Computed values

Within LAK on r2SCAN geometries, an In atom (bonded to 5 O at 2.05 to 2.22 Å) in a-InGaZnO₄ at a low density of 5.24 g/cm³ (pristine structure from quench run 1) (remark: such values missed their lab check, which had only other elements; a learned potential made the glass) is found to have a quadrupole coupling constant C_Q of ¹¹⁵In of -170 MHz.
An In atom (bonded to 5 O; 3.93 Å from the defect) at an O vacancy (charge +2; the missing O was bonded to 3 In; nearest metals In at 2.2 Å, In at 2.2 Å, In at 2.7 Å, In at 3.4 Å and In at 3.6 Å) in amorphous In-Ga-Zn oxide (In:Ga:Zn = 3:1:1) was studied in HSE06 on r2SCAN geometries (remark: such values missed their lab check, which had only other elements; a learned potential made the glass; includes a lasting rearrangement of the glass), where its quadrupole coupling constant C_Q of ¹¹⁵In equals 303 MHz.
Within HSE06 on r2SCAN geometries, an In atom (bonded to 6 O at 2.15 to 2.26 Å) in amorphous InGaZnO_x (In/Ga/Zn molar ratio 10/1/1) (pristine structure from quench run 1) (remark: such values missed their lab check, which had only other elements; a learned potential made the glass; the sign means little, as η is near 1) is found to have a quadrupole coupling constant C_Q of ¹¹⁵In of -119 MHz.
Within DFT (r2SCAN), an In atom (bonded to 6 O; 3.89 Å from the defect) at interstitial H (charge -1; as a hydroxyl; nearest metals In at 2.9 Å, In at 2.9 Å, In at 2.9 Å, In at 3.0 Å and In at 3.0 Å) in amorphous In2O3 (remark: such values missed their lab check, which had only other elements; a learned potential made the glass; it may ionize in a larger cell; metals trap two of the electrons, and in HSE06 such forms are almost never as stable as charge +1; includes a lasting rearrangement of the glass; the sign means little, as η is near 1) is found to have a quadrupole coupling constant C_Q of ¹¹⁵In of -271 MHz and a quadrupolar asymmetry parameter η_Q of 0.90.